Calculated properties

wurtsalt ZnZrN2 [P3m1], +3% biaxial strain in the (0001) plane, other dimensions held / SCAN / theoretical electronic band gap 2.46 eV
SrV2O6 [C2/m], +2.4% biaxial strain in the (010) plane, other dimensions held / DFT (PBEsol) (remark: without LO-TO splitting) / highest Γ-point phonon frequency 923 cm^-1